Simulation summary

When the point defect P_Si in 4H-carborundum (+1 charged defect on a quasi-cubic Si site of the 4H lattice) is calculated with hybrid DFT (HSE06), the on-site IFC of P (softest axis) is 31.6 eV/Å², the intermediate principal value of the onsite force-constant tensor Φii of the phosphorus atom is 32.2 eV/Å² and the on-site spring constant k_max of phosphorus in the direction of greatest stiffness is 32.2 eV/Å².
We ran DFT (r2SCAN) on the point defect P_N in beta-trisilicon tetranitride (neutral defect, P relaxed away from the ideal 6h N position) and found that its on-site IFC of P (softest axis) is 8.6 eV/Å², its intermediate principal value of the onsite force-constant tensor Φii of the phosphorus atom is 26.5 eV/Å² and its on-site spring constant k_max of phosphorus in the direction of greatest stiffness is 37.4 eV/Å².
When the point defect P_Mg in periclase (magnesia) (in the q = +1 charge state) is calculated with hybrid DFT (HSE06), the on-site IFC of P (softest axis) is 24.1 eV/Å², the intermediate principal value of the onsite force-constant tensor Φii of the phosphorus atom is 24.1 eV/Å² and the on-site spring constant k_max of phosphorus in the direction of greatest stiffness is 26.6 eV/Å².
We ran hybrid DFT (HSE06) on P on Al's site in zinc-blende AlAs in F-43m (neutral) (remark: from a small supercell, whose images affect the defect strongly; the force constants are rough) and found that its diagonal element of the isotropic on-site force-constant matrix of P is 7.9 eV/Å².